First-principles data

| formula | symmetry | case | method | distance between Mo and its nearest neighbor Ge in the 0 charge state [Å] | Mo off-site displacement, q = 0 [Å] | distance between Mo and its nearest neighbor Ge in the -1 charge state [Å] | Mo off-site displacement, q = -1 [Å] |
|---|---|---|---|---|---|---|---|
| diamond-cubic Ge | Fd-3m | Mo on Ge's site | DD-RSH-CAM | 2.47 | 0.17 | 2.46 | 0.03 |